We ran r²SCAN on B at the Σ5 (210)[001] symmetric tilt boundary in body-centred cubic W (sitting substitutionally on W positions, solute excess counted as 1.11 solute atoms per nm²) (remark: the solute changed the boundary's structure) and found that its shortest B-W distance is 2.30 Å, its Bader charge of the B solute is -1.19 e and its expansion normal to the boundary, relative to the clean one is -0.08 Å.